DFT results

Task: estimate the HSE06 hybrid DFT result for the point defect C_i in β-Si3N4 (charge +1, spin 1/2, about C1 symmetry, nucleus: N with 1 C at 1.36 Å and 2 Si at 1.72 Å, 1.36 Å from the atom with the most spin).
Answer: principal ¹⁴N hyperfine value (smallest in size) 4.36 MHz, principal ¹⁴N hyperfine value (middle in size) -6.22 MHz, principal ¹⁴N hyperfine value (largest in size) -7.28 MHz and core-polarization part of the isotropic ¹⁴N hyperfine coupling -2.16 MHz